BEEF-vdW run on Ba2PtSi (R3m), (11-20) surface, 6.5 Å film finished: density of electronic states g(E) within roughly 0.2 eV on either side of the Fermi level = 1.121 states/eV per atom
DFT (PBEsol) run on orthorhombic Co₂Al(100) slab (Cmmm, orthorhombic), 4.0 Å thick film finished: density of electronic states g(E) within roughly 0.2 eV on either side of the Fermi level = 1.413 states/eV per atom, spin polarization P close to the Fermi level = -60.72 %, maximum local spin moment = 1.801 μ_B
r2SCAN meta-GGA run on HfCoAl2, (001) film, about 13 Å thick (on the ordered crystal's own axes) finished: density of electronic states g(E) within roughly 0.2 eV on either side of the Fermi level = 0.369 states/eV per atom
r2SCAN meta-GGA run on rhombohedral NaZrS₂(112̄0) slab (R3̄m, rhombohedral), 7.2 Å thick film finished: density of electronic states g(E) within roughly 0.2 eV on either side of the Fermi level = 0.353 states/eV per atom